{"compound": "tetragonal ZnCo₃Al₂", "space_group": "No. 123", "method": "PBEsol+DMFT", "long-time d-shell moment in the paramagnet (maximum over sites) [Bohr magnetons]": 0.133, "highest instantaneous on-site magnetic moment of the d electrons [Bohr magnetons]": 1.332, "mass enhancement factor": 1.437}
{"compound": "monoclinic Fe₅Ir", "space_group": "No. 12", "method": "PBEsol+DMFT", "long-time d-shell moment in the paramagnet (maximum over sites) [Bohr magnetons]": 2.211, "highest instantaneous on-site magnetic moment of the d electrons [Bohr magnetons]": 2.579}
{"compound": "Sr2MnO3", "space_group": "Immm", "method": "PBEsol+DMFT", "long-time d-shell moment in the paramagnet (maximum over sites) [Bohr magnetons]": 4.571, "highest instantaneous on-site magnetic moment of the d electrons [Bohr magnetons]": 4.615}
{"compound": "rhombohedral Cr₃N₂", "space_group": "No. 166", "system": "-1.6% uniaxial strain along [1-100]", "method": "PBEsol+DMFT", "long-time d-shell moment in the paramagnet (maximum over sites) [Bohr magnetons]": 0.287, "highest instantaneous on-site magnetic moment of the d electrons [Bohr magnetons]": 1.953, "mass enhancement factor": 1.385}
{"compound": "hexagonal cobalt carbodiimide (CoCN₂)", "space_group": "No. 194", "system": "-2% biaxial strain in the (0001) plane", "method": "PBEsol+DMFT", "long-time d-shell moment in the paramagnet (maximum over sites) [Bohr magnetons]": 0.341, "highest instantaneous on-site magnetic moment of the d electrons [Bohr magnetons]": 1.344, "mass enhancement factor": 1.677}
{"compound": "tetragonal ScPdIn₅", "space_group": "No. 123", "method": "PBEsol+DMFT", "long-time d-shell moment in the paramagnet (maximum over sites) [Bohr magnetons]": 0.011, "highest instantaneous on-site magnetic moment of the d electrons [Bohr magnetons]": 0.699, "mass enhancement factor": 1.003}
{"compound": "hexagonal InRuAs", "space_group": "No. 189", "method": "PBEsol+DMFT", "long-time d-shell moment in the paramagnet (maximum over sites) [Bohr magnetons]": 0.130, "highest instantaneous on-site magnetic moment of the d electrons [Bohr magnetons]": 1.495, "mass enhancement factor": 1.160}
{"compound": "orthorhombic Sr₂NiSi₃", "space_group": "No. 25", "method": "PBEsol+DMFT", "long-time d-shell moment in the paramagnet (maximum over sites) [Bohr magnetons]": 0.051, "highest instantaneous on-site magnetic moment of the d electrons [Bohr magnetons]": 0.920, "mass enhancement factor": 1.083}
{"compound": "tetragonal TaRuCu₂", "space_group": "No. 139", "method": "PBEsol+DMFT", "long-time d-shell moment in the paramagnet (maximum over sites) [Bohr magnetons]": 0.000, "highest instantaneous on-site magnetic moment of the d electrons [Bohr magnetons]": 1.449, "mass enhancement factor": 1.026}
{"compound": "monoclinic Mg₂NiN₂", "space_group": "No. 12", "system": "+3% biaxial strain in the (001) plane, other dimensions held", "method": "PBEsol+DMFT", "long-time d-shell moment in the paramagnet (maximum over sites) [Bohr magnetons]": 0.061, "highest instantaneous on-site magnetic moment of the d electrons [Bohr magnetons]": 1.058, "mass enhancement factor": 1.270}
{"compound": "tetragonal CaNiC", "space_group": "No. 131", "method": "PBEsol+DMFT", "long-time d-shell moment in the paramagnet (maximum over sites) [Bohr magnetons]": 0.000, "highest instantaneous on-site magnetic moment of the d electrons [Bohr magnetons]": 0.929, "mass enhancement factor": 1.072}
{"compound": "cubic ZrNiCuAl", "space_group": "No. 216", "system": "-0.75% biaxial strain in the (001) plane", "method": "PBEsol+DMFT", "long-time d-shell moment in the paramagnet (maximum over sites) [Bohr magnetons]": 0.064, "highest instantaneous on-site magnetic moment of the d electrons [Bohr magnetons]": 1.006, "mass enhancement factor": 1.126}
{"compound": "hexagonal ordered Mo₀.₅W₀.₅C", "space_group": "No. 194", "method": "PBEsol+DMFT", "long-time d-shell moment in the paramagnet (maximum over sites) [Bohr magnetons]": 0.000, "highest instantaneous on-site magnetic moment of the d electrons [Bohr magnetons]": 1.706, "mass enhancement factor": 1.018}
{"compound": "trigonal Ti₂PtS₂Se₄", "space_group": "No. 156", "method": "PBEsol+DMFT", "long-time d-shell moment in the paramagnet (maximum over sites) [Bohr magnetons]": 0.073, "highest instantaneous on-site magnetic moment of the d electrons [Bohr magnetons]": 1.465, "mass enhancement factor": 1.095}
{"compound": "tetragonal Ba₂SrRuSe₆", "space_group": "No. 87", "method": "PBEsol+DMFT", "long-time d-shell moment in the paramagnet (maximum over sites) [Bohr magnetons]": 0.526, "highest instantaneous on-site magnetic moment of the d electrons [Bohr magnetons]": 1.422, "mass enhancement factor": 1.462}
{"compound": "tetragonal Hf₄RhCu", "space_group": "No. 123", "method": "PBEsol+DMFT", "long-time d-shell moment in the paramagnet (maximum over sites) [Bohr magnetons]": 0.072, "highest instantaneous on-site magnetic moment of the d electrons [Bohr magnetons]": 1.223, "mass enhancement factor": 1.030}
{"compound": "rhombohedral Ni₄Au", "space_group": "No. 166", "system": "at 6 GPa", "method": "PBEsol+DMFT", "long-time d-shell moment in the paramagnet (maximum over sites) [Bohr magnetons]": 0.377, "highest instantaneous on-site magnetic moment of the d electrons [Bohr magnetons]": 1.042, "mass enhancement factor": 2.587}
{"compound": "orthorhombic RhGeO₄", "space_group": "No. 65", "method": "PBEsol+DMFT", "long-time d-shell moment in the paramagnet (maximum over sites) [Bohr magnetons]": 0.413, "highest instantaneous on-site magnetic moment of the d electrons [Bohr magnetons]": 1.357, "mass enhancement factor": 1.585}
{"compound": "tetragonal K₂TlVSe₄", "space_group": "No. 121", "system": "+2% uniaxial strain along [001]", "method": "PBEsol+DMFT", "long-time d-shell moment in the paramagnet (maximum over sites) [Bohr magnetons]": 0.046, "highest instantaneous on-site magnetic moment of the d electrons [Bohr magnetons]": 1.736}
{"compound": "monoclinic Nb₂SO₃", "space_group": "No. 6", "method": "PBEsol+DMFT", "long-time d-shell moment in the paramagnet (maximum over sites) [Bohr magnetons]": 0.141, "highest instantaneous on-site magnetic moment of the d electrons [Bohr magnetons]": 1.551, "mass enhancement factor": 1.103}
{"compound": "orthorhombic Mg₂RuIn", "space_group": "No. 44", "method": "PBEsol+DMFT", "long-time d-shell moment in the paramagnet (maximum over sites) [Bohr magnetons]": 0.120, "highest instantaneous on-site magnetic moment of the d electrons [Bohr magnetons]": 1.375, "mass enhancement factor": 1.199}
{"compound": "tetragonal ordered Ta₂.₅Nb₀.₅C₂", "space_group": "No. 83", "method": "PBEsol+DMFT", "long-time d-shell moment in the paramagnet (maximum over sites) [Bohr magnetons]": 0.070, "highest instantaneous on-site magnetic moment of the d electrons [Bohr magnetons]": 1.664, "mass enhancement factor": 1.020}
{"compound": "trigonal Hf₂TiTe₆", "space_group": "No. 164", "method": "PBEsol+DMFT", "long-time d-shell moment in the paramagnet (maximum over sites) [Bohr magnetons]": 0.116, "highest instantaneous on-site magnetic moment of the d electrons [Bohr magnetons]": 1.519, "mass enhancement factor": 1.089}
{"compound": "MnFe2Zn4", "space_group": "R-3m", "method": "PBEsol+DMFT", "long-time d-shell moment in the paramagnet (maximum over sites) [Bohr magnetons]": 3.049, "highest instantaneous on-site magnetic moment of the d electrons [Bohr magnetons]": 3.311}